DFT results

[r2SCAN] Ba3SiS4O (R3m), pressurized to 1 GPa: theoretical direct band gap = 3.285 eV
[HSE06] AlTaO4 (Cmcm): theoretical direct band gap = 5.423 eV
[evGW0@r2SCAN] Ge2SeTe, sheet: theoretical direct band gap = 1.131 eV
[r2SCAN] In3GaAs3Sb (Amm2) (remark: doubtful: the gap is so narrow that the bands may be crossed or inverted): theoretical direct band gap = 0.066 eV
[r2SCAN+D3(BJ)] Ag3PSe4 (Pmn2_1): theoretical direct band gap = 0.964 eV
[PBE0] Cs3RbOI2 (Immm), biaxially strained by +2% in the (001) plane, cell otherwise fixed: theoretical direct band gap = 2.730 eV
[r2SCAN] Ti2Sn2S5Se3 (P3m1), cell parameters taken from Hf2Sn2S5Se3: theoretical direct band gap = 0.530 eV
[HSE06] AlInS2 (R3m), on the lattice of ScInS2 (remark: doubtful: a control may not isolate what it is meant to, or may not be quite as described): theoretical direct band gap = 2.079 eV
[evGW0@r2SCAN] NaSnCl3 (Cm): theoretical direct band gap = 5.513 eV
[HSE06] HgPbF6 (R-3): theoretical direct band gap = 3.057 eV
[r2SCAN] 18R-SnSe2: theoretical direct band gap = 1.183 eV [experimental value: SnSe2 (CdI2 type, P-3m1): smallest direct gap 1.62 eV (single crystal, 300 K, forbidden direct transitions, optical absorption edge)]
[LAK] SrZrN2 (I-42d), at 4.5 GPa: theoretical direct band gap = 3.296 eV
[r2SCAN+D3(BJ)] GeI3 (R-3), biaxial ε_∥ = +3%, (10-10) plane: theoretical direct band gap = 2.206 eV
[HSE06] Sn2Cd3S3Se2 (Imm2): theoretical direct band gap = 1.472 eV
[HSE06] Ba2CaS3 (P-3m1), cell parameters taken from Ba2SrS3: theoretical direct band gap = 3.537 eV
[evGW0@PBEsol] CuAgP2O4 (P1), cell parameters taken from CuAgAs2O4: theoretical direct band gap = 4.616 eV
[r2SCAN] CsBiSSe (R3m): theoretical direct band gap = 1.890 eV
[GW (G₀W₀@HSE06)] K2GeI4 (I4/mmm): theoretical direct band gap = 1.627 eV
[PBE0] Cs3Rb2CuBiSb (R3m), pressurized to 6 GPa: theoretical direct band gap = 2.523 eV
[SG4] C9H5N (P-1): theoretical direct band gap = 2.945 eV
[PBEsol] CaMg2Hg3O6 (C2/m): theoretical direct band gap = 2.324 eV
[mBJ] Cd2SSe (P3m1), +3.38% shear strain between [11-20] and [1-100]: theoretical direct band gap = 2.016 eV
[TASK] Mg3ZnGa2P2N8 (P1): theoretical direct band gap = 3.827 eV
[OFR2] Li2AgAsI6 (R-3): theoretical direct band gap = 2.012 eV
[HSE06] Mg4Ge3Se5Te2 (R3m), biaxial ε_∥ = -1%, (0001) plane: theoretical direct band gap = 1.467 eV, energy relative to the unstrained structure = 1.744 meV per atom, mean in-plane stress σ_∥ (positive = tensile) = -1.220 GPa
[v2-sregTM] MgHgZn3S5 (Imm2), cell parameters taken from MgHgZn3Se5: theoretical direct band gap = 1.156 eV
[HSE06+D3] SnSc6Te10 (R-3m), +3% biaxial strain in the (0001) plane, other dimensions held: theoretical direct band gap = 1.413 eV, mean in-plane stress σ_∥ (positive = tensile) = 2.373 GPa
[r2SCAN] cubic CdS (F-43m), ε_[110] = +3%, uniaxial: theoretical direct band gap = 1.448 eV [experimental value: unstrained CdS (zincblende, F-43m): band gap 2.4 eV (300 K, direct)]
[LDA] Pb2CdCl6 (P-31m): theoretical direct band gap = 2.908 eV
[HSE06+D3(BJ)] C2Cl6Se (P2_1/m), pressurized to 3 GPa: theoretical direct band gap = 2.442 eV
[HSE06] Mg2SnO4 (P-3m1): theoretical direct band gap = 3.645 eV
[r2SCAN] CaZn2O3 (Immm): theoretical direct band gap = 2.542 eV